{"compound": "WS3", "space_group": "P4/nmm", "method": "PET-OMat-S (machine-learned potential)", "energy of formation [eV per atom]": -0.1}
{"compound": "CaRuO3", "space_group": "I4/mcm", "method": "DFT-PBE", "energy of formation [eV per atom]": -1.8}
{"compound": "Mg2CdSbCl3", "space_group": "P4/mmm", "method": "PET-OMAD-S (machine-learned potential)", "energy of formation [eV per atom]": -1.0}
{"compound": "ordered Ge0.3Si0.7", "space_group": "Imm2", "method": "PET-OMAD-S (machine-learned potential)", "energy of formation [eV per atom]": 0.0}